With r2SCAN+rVV10, we obtain for Al2GaSb3 [No. 9] an electron effective mass m* along a direction tilted 21° from the reciprocal axis a* of 0.22 m₀, a m_e* (21° from [001]) of 0.31 m₀ and a m_e* along b of 0.31 m₀.

Calculations on DyTaO4 [P2/c] with r2SCAN meta-GGA yield a m_e* (37° from [001]) of 1.3 m₀, an electron effective mass m* along a direction tilted 37° from the reciprocal axis a* of 2.4 m₀ and a m_e* along b of 2.6 m₀.

With r2SCAN+rVV10, we obtain for Zr3TeCl7 [No. 156] a m_e* in the ab plane of 21 m₀ and an electron mass parallel to the c-axis of 4.9 m₀.

Calculations on RbLiTeO3·2H2O [P1] with r2SCAN meta-GGA yield an effective electron mass at 13° to the a direction of 0.74 m₀, an electron effective mass m_e* (13° off the b-axis) of 0.90 m₀ and an electron effective mass at 3° from the normal to the ab plane of 2.5 m₀.

With r2SCAN meta-GGA, we obtain for Sc2(SeO3)3·3H2O [No. 161] a m_e* in the ab plane of 13 m₀ and an electron mass parallel to the c-axis of 3.9 m₀.

Calculations on CuAg2Na2Cl6 [No. 12] with r2SCAN meta-GGA yield a m_e* along b of 9.8 m₀, an electron effective mass at 9° from [101] of 13 m₀ and an electron effective mass at 7° from [10−1] of 19 m₀.

Calculations on ZnCaP [No. 12] with r2SCAN meta-GGA yield a m_e* (19° from [001]) of 0.96 m₀, a m_e* along b of 1.0 m₀ and an electron effective mass m* along a direction tilted 19° from the reciprocal axis a* of 1.8 m₀.

With r2SCAN meta-GGA, we obtain for CuGdRaS3 [No. 63] a m_e*[100] of 0.39 m₀, a m_e* along b of 0.76 m₀ and an electron mass parallel to the c-axis of 0.95 m₀.

Calculations on MnTiP2O8 [No. 11] with r2SCAN+U yield a m_e*[100] of 7.8 m₀ and a m_e* along b of 11 m₀.

Calculations on AlYBaSe4 [No. 11] with r2SCAN+rVV10 yield an electron effective mass at 5° from [10−1] of 0.48 m₀, a m_e* along b of 0.59 m₀ and an electron effective mass at 10° from [101] of 0.84 m₀.

Calculations on YS2 [No. 62] with r2SCAN meta-GGA yield a m_e*[100] of 0.33 m₀, an electron mass parallel to the c-axis of 0.36 m₀ and a m_e* along b of 0.57 m₀.

Calculations on Co5Te4O12Br2 [No. 15] with r2SCAN+U+rVV10 yield a m_e* along b of 5.5 m₀ and an electron effective mass at 7° from the normal to the ab plane of 17 m₀.

With r2SCAN+U, we obtain for Cu2NbV3P6O24 [No. 1] an electron effective mass at 18° from the normal to the ac plane of 36 m₀.

Calculations on ErLiF4 [No. 88] with r2SCAN meta-GGA yield a m_e* in the ab plane of 0.58 m₀ and an electron mass parallel to the c-axis of 0.63 m₀.

Calculations on GaCaF5 [No. 15] with r2SCAN meta-GGA yield an electron mass parallel to the c-axis of 0.59 m₀, an electron effective mass m* parallel to the reciprocal axis a* of 0.62 m₀ and a m_e* along b of 0.62 m₀.

With r2SCAN+rVV10, we obtain for CdCl2·H2O [No. 63] an electron mass parallel to the c-axis of 0.39 m₀, a m_e*[100] of 0.42 m₀ and a m_e* along b of 0.43 m₀.

With r2SCAN meta-GGA, we obtain for Ag5InF8 [C2/m] a m_e* along b of 0.44 m₀, an electron effective mass at 10° from the normal to the ab plane of 0.48 m₀ and an effective electron mass at 10° to the a direction of 0.57 m₀.

With r2SCAN+U, we obtain for PtNi2Li2O6 [No. 12] an electron effective mass m* along a direction tilted 20° from the reciprocal axis a* of 0.97 m₀, a m_e* along b of 1.5 m₀ and a m_e* (20° from [001]) of 7.1 m₀.

With r2SCAN meta-GGA, we obtain for Pu3Cs4Si4O17 [No. 12] an electron mass parallel to the c-axis of 0.40 m₀.

With r2SCAN+U+rVV10, we obtain for C6H8FeKN3O10 [No. 13] an electron mass parallel to the c-axis of 1.7 m₀, a m_e* along b of 2.5 m₀ and an electron effective mass m* parallel to the reciprocal axis a* of 37 m₀.

Calculations on YbCl2 [No. 61] with r2SCAN meta-GGA yield an electron mass parallel to the c-axis of 0.34 m₀, a m_e*[100] of 0.38 m₀ and a m_e* along b of 0.39 m₀.

With r2SCAN+rVV10, we obtain for YSrLiSe3 [No. 12] a m_e* along b of 0.28 m₀, an electron mass parallel to the c-axis of 0.38 m₀ and an electron effective mass m* parallel to the reciprocal axis a* of 0.94 m₀.

Calculations on Sr2RuSbO6 [P21/c] with r2SCAN meta-GGA yield a m_e* (10° from [001]) of 2.9 m₀, a m_e* along b of 9.7 m₀ and an electron effective mass m* along a direction tilted 10° from the reciprocal axis a* of 10 m₀.

Calculations on CdCaBaSb2 [No. 36] with r2SCAN+rVV10 yield a m_e*[100] of 0.13 m₀, an electron mass parallel to the c-axis of 0.78 m₀ and a m_e* along b of 1.0 m₀.